Q: What does PBEsol give for the (100) surface plane of Al₂B₃N₅ in C2 (9.4 Å thick film)?
A: The mean distance to the nearest neighbour is 1.569 Å, the distance between the film's outermost nuclei is 8.335 Å and the shortest distance between two atoms is 1.440 Å.

Task: estimate the PBE result for the (101̄0) surface plane of AgNiSn₂ in P3̄m1 (14.3 Å thick film).
Answer: mean distance to the nearest neighbour 2.626 Å, distance between the film's outermost nuclei 12.95 Å and shortest distance between two atoms 2.564 Å

Q: What does PBEsol give for the (010) surface plane of Pt₃Au₂Ag in Amm2 (4.2 Å thick film)?
A: The mean distance to the nearest neighbour is 2.648 Å, the distance between the film's outermost nuclei is 2.808 Å and the shortest distance between two atoms is 2.486 Å.

Q: What does PBEsol give for the (110) surface of PtCdPb in F-43m (9.2 Å film)?
A: The mean distance to the nearest neighbour is 2.758 Å, the distance between the film's outermost nuclei is 7.165 Å and the shortest distance between two atoms is 2.695 Å.

Task: estimate the LDA result for the (110) surface plane of Pb₂SnSe₂Te in I4/mmm (9.2 Å thick film).
Answer: mean distance to the nearest neighbour 2.946 Å, distance between the film's outermost nuclei 6.090 Å and shortest distance between two atoms 2.892 Å

Q: What does PBEsol give for the (100) surface plane of rutile tin dioxide in P4₂/mnm (11.9 Å thick film)?
A: The mean distance to the nearest neighbour is 2.047 Å, the distance between the film's outermost nuclei is 11.70 Å and the shortest distance between two atoms is 2.015 Å.

Q: What does PBEsol give for a (101) slab of RbInTe₂ (around 8 angstroms thick, outermost rubidium swapped out for gold)?
A: The mean distance to the nearest neighbour is 2.765 Å, the height between the outermost atoms is 7.938 Å and the distance from a replaced site to the nearest atom of the rest of the film is 2.617 Å.

Task: estimate the PBEsol result for the (010) surface plane of In₂GaAs₃ in Cc (19.0 Å thick film).
Answer: mean distance to the nearest neighbour 2.508 Å, distance between the film's outermost nuclei 17.50 Å and shortest distance between two atoms 2.419 Å

Q: What does rev-vdW-DF2 give for an ultrathin sheet of CoNiAsI in P3m1 (thickness 1 layer)?
A: The mean distance to the nearest neighbour is 2.334 Å, the height between the outermost atoms is 3.501 Å and the lattice constant a is 3.744 Å.

Q: What does PBEsol give for the (112̄0) surface plane of In₂GaPAs₂ in P3m1 (6.2 Å thick film)?
A: The mean distance to the nearest neighbour is 2.491 Å, the distance between the film's outermost nuclei is 4.838 Å and the shortest distance between two atoms is 2.425 Å.

Q: What does r2SCAN+D3(BJ) give for an ultrathin sheet of W₂SSe₃ in Pmn2₁ (N = 3 layers)?
A: The mean distance to the nearest neighbour is 2.468 Å, the height between the outermost atoms is 16.36 Å and the mean spacing of the layers is 6.490 Å.

Task: estimate the PBE result for the (100) surface of LaPd2Sb2 in P4/nmm (9.4 Å film).
Answer: mean distance to the nearest neighbour 2.758 Å, distance between the film's outermost nuclei 7.672 Å and shortest distance between two atoms 2.608 Å